r2SCAN gives Zr4Ru8SnGe3 (Pm-3m) a formation energy of -0.7 eV/atom.

optB88-vdW gives Ge₃Bi₂Te₆ (R3̄m) (remark: doubtful: it includes the strain energy of another functional's geometry) a formation energy of -0.2 eV/atom. Measurements on it find a formation enthalpy of -234 kJ/mol.

WC predicts that Rh2GaAs (Pmc21) (remark: doubtful: it includes the strain energy of another functional's geometry) has a formation energy of -0.5 eV/atom.

PBEsol gives Cu₁₂In₃Sn (P4/mmm) a formation energy of 0.0 eV/atom.